Simulation summary

r²SCAN+rVV10 gives Al2 S4 Ti1 (Fd-3m, no. 227) a formation energy of -1.22 eV per atom.

r²SCAN+rVV10 gives Hf1 O7 Ru1 Ta1 (P2₁/c, no. 14) a formation energy of -2.56 eV per atom.

r2SCAN predicts that B6 Ta1 (P-3m1, no. 164) has a formation energy of -0.18 eV per atom.

r2SCAN gives La3Hf4N3 (P3) a formation energy of -1.14 eV per atom.